{"compound": "CaMgSnAs2", "space_group": "Cmc21", "method": "r²SCAN+rVV10", "electron effective mass m* [m₀]": 0.27}
{"compound": "Cd2SeS", "space_group": "P3m1", "method": "r²SCAN+rVV10", "electron effective mass m* [m₀]": 0.14}
{"compound": "C40H26K2O8", "space_group": "C2/c", "method": "r²SCAN+rVV10", "electron effective mass m* [m₀]": 6.80}
{"compound": "C9H4CoN2O4", "space_group": "P2_1/c", "method": "r²SCAN+rVV10", "electron effective mass m* [m₀]": 22.00}